With r²SCAN, we obtain for C interstitial migration in WSi2 (space group No. 139) (highest saddle point along the three-dimensional migration path, C adjacent to 4 Si and 4 W) a vibrational quantum of C for the lower of two modes orthogonal to the reaction coordinate (rigid host) of 61 meV and a higher C vibrational frequency ħω normal to the jump path in a rigid host lattice of 61 meV. With HSE06 on r2SCAN geometries, we obtain for lead-doped R3m InGaZnO4 with a dopant concentration of 3.1×10²¹ cm⁻³ (25% of the zinc sites) (crystal with separate Ga and Zn layers, neutral dopants in a periodic supercell, undoped r2SCAN lattice parameters, C_s site symmetry, without SOC) (remark: not checked against measurements; the host is distorted throughout the cell; the conduction band edge is ill-defined) a conduction band edge shift ΔE_c on doping (lowest split level) of -1.991 eV, a lowest-sublevel spectral weight of the split conduction band minimum (CBM) of 46 %, a ΔE of the second-lowest split CBM level (doped minus undoped) of 0.954 eV and a spectral weight carried by the second-lowest level arising from the conduction-band-edge splitting of 52 %.